First-principles data

PBEsol predicts that HgMg4Se4Te in Imm2 (remark: doubtful) has a hole eff. mass (directional harmonic avg.) of 0.413 m0.
EV93 predicts that SrBaPF in P4/nmm, #129 has a hole eff. mass (directional harmonic avg.) of 1.512 m0.
LDA predicts that CdCs2Cl3I in I4mm, #107 (remark: doubtful) has a hole eff. mass (directional harmonic avg.) of 1.542 m0.
vdW-DF gives NaCsS in R-3m, #166 (remark: doubtful) a hole eff. mass (directional harmonic avg.) of 3.663 m0.
PBEsol gives CaTa2O6 (calcium metatantalate) in C2/m, #12 (remark: doubtful) a hole eff. mass (directional harmonic avg.) of 1.351 m0.
PBEsol predicts that Zn5CdSSe5 in Pm, #6 has a hole eff. mass (directional harmonic avg.) of 0.243 m0, a modulus of rigidity (Hill average) of 26.43 GPa, a Hill Young's modulus E_H of 69.71 GPa, a Voigt-Reuss-Hill Poisson ratio ν_VRH of 0.319 and a longitudinal sound velocity v_l (polycrystalline) of 4.336 km s⁻¹.
PBEsol predicts that Cu2CaCl4 in P-42m (remark: doubtful) has a hole eff. mass (directional harmonic avg.) of 2.491 m0.
r²SCAN predicts that K2RbFrOBr2 in I4mm, #107 (remark: doubtful) has a hole eff. mass (directional harmonic avg.) of 1.817 m0.
r²SCAN gives BaCaSiS4 in P21/m a hole eff. mass (directional harmonic avg.) of 0.994 m0 and a max. Γ phonon freq. (computed cell) of 562.8 1/cm.
PBEsol predicts that Sn2AlLiO6 in R3, #146 (remark: doubtful) has a hole eff. mass (directional harmonic avg.) of 1.977 m0.
PBEsol gives SnCs2BrCl3I2 in Fmm2, #42 (remark: doubtful) a hole eff. mass (directional harmonic avg.) of 0.879 m0.
PBEsol gives In2Sr2O5 in I-42m, #121 a hole eff. mass (directional harmonic avg.) of 1.881 m0, a modulus of rigidity (Hill average) of 33.43 GPa, a Hill Young's modulus E_H of 90.84 GPa, an elastic stiffness coefficient c11 of 134.6 GPa and an elastic stiffness coefficient c12 of 75.31 GPa.
PBEsol+D3 gives ordered Cd0.25Hg0.25Zn0.5Te in P-4m2, #115 a hole eff. mass (directional harmonic avg.) of 0.146 m0, a modulus of rigidity (Hill average) of 11.65 GPa, a Hill Young's modulus E_H of 32.78 GPa, an elastic stiffness coefficient c11 of 85.30 GPa and an elastic stiffness coefficient c12 of 38.22 GPa.
PBEsol gives CdCaC2N4 in R-3m, #166 (m/n superlattice, m = 1, n = 1) a hole eff. mass (directional harmonic avg.) of 0.859 m0, a modulus of rigidity (Hill average) of 21.41 GPa, a Hill Young's modulus E_H of 59.27 GPa, an elastic stiffness coefficient c11 of 109.1 GPa, an elastic stiffness coefficient c12 of 49.95 GPa and an elastic stiffness coefficient c13 of 68.25 GPa.
mTASK predicts that Rb3LaBr6 in R-3 (remark: doubtful) has a hole eff. mass (directional harmonic avg.) of 6.822 m0.
r²SCAN predicts that Zn7S6Te in Imm2, #44 has a hole eff. mass (directional harmonic avg.) of 0.401 m0 and a max. Γ phonon freq. (computed cell) of 334.4 1/cm.
r²SCAN predicts that GaAl2B2N5 in Imm2 (remark: doubtful) has a hole eff. mass (directional harmonic avg.) of 0.683 m0.
MS-PBEl predicts that Mg2GeSe4 in I-42m (remark: doubtful) has a hole eff. mass (directional harmonic avg.) of 1.537 m0.
r²SCAN predicts that ZnCa2O3 in Immm, #71 (remark: doubtful: two programs disagree under PBEsol) has a hole eff. mass (directional harmonic avg.) of 1.177 m0.
LDA gives Ga2In2LuN5 in Imm2, #44 a hole eff. mass (directional harmonic avg.) of 0.647 m0.
r²SCAN predicts that Nb2S5 in C2/c, #15 has a hole eff. mass (directional harmonic avg.) of 0.577 m0.
LDA predicts that In2Ga2S3Te in P3m1 (remark: doubtful: the gap is so narrow that the bands may be inverted) has a hole eff. mass (directional harmonic avg.) of 0.265 m0.
r²SCAN gives ZnCaCl4 in I41/a, #88 (remark: doubtful) a hole eff. mass (directional harmonic avg.) of 1.689 m0.
r2SCAN+D3(BJ) gives GaTlSSe in R3m, #160 a hole eff. mass (directional harmonic avg.) of 0.248 m0.
r²SCAN gives KBaI3 in Cmcm a hole eff. mass (directional harmonic avg.) of 1.291 m0 and a max. Γ phonon freq. (computed cell) of 112.5 1/cm.
MS-B86bl gives YSrBaAsO6 in F-43m, #216 (remark: doubtful) a hole eff. mass (directional harmonic avg.) of 1.408 m0.
PBEsol gives ordered In0.4Al0.6P in R3m, #160 a hole eff. mass (directional harmonic avg.) of 0.284 m0, a modulus of rigidity (Hill average) of 39.27 GPa, a Hill Young's modulus E_H of 100.9 GPa, an elastic stiffness coefficient c11 of 137.6 GPa and an elastic stiffness coefficient c12 of 51.66 GPa.
r²SCAN gives ordered PbS0.2Te0.8 in R-3m, #166 a hole eff. mass (directional harmonic avg.) of 0.141 m0.
PBEsol predicts that InLi2RbBrCl5 in P1, #1 (remark: doubtful) has a hole eff. mass (directional harmonic avg.) of 1.844 m0.
LDA gives InPtHfLi in F-43m, #216 a hole eff. mass (directional harmonic avg.) of 0.605 m0.
SCAN predicts that ordered AlP0.25As0.5Sb0.25 in I-42m, #121 has a hole eff. mass (directional harmonic avg.) of 0.313 m0.
MGGAC gives ordered Mg0.25Hg0.75S in P-43m, #215 a hole eff. mass (directional harmonic avg.) of 0.390 m0.